DFT results

LDA run on Re₂Mo₂S₅Te₂Se (Pm) (remark: doubtful: it includes the strain energy of another functional's geometry) finished: formation energy = -0.6 eV atom⁻¹
r²SCAN run on VMgO₃ (Cmcm) finished: compression modulus = 122 GPa
LDA run on V₂Ga₂O₇ (C2/m) (remark: doubtful: it includes the strain energy of another functional's geometry) finished: formation energy = -2.4 eV atom⁻¹
GGA-PBEsol run on MnSn₂Te₄ (C2/m), (100) surface, 20.3 Å thick layer finished: average nearest-neighbor distance ⟨dNN⟩ = 2.798 angstrom, distance between the top and bottom atomic planes of the slab = 18.88 angstrom, shortest interatomic distance = 2.673 angstrom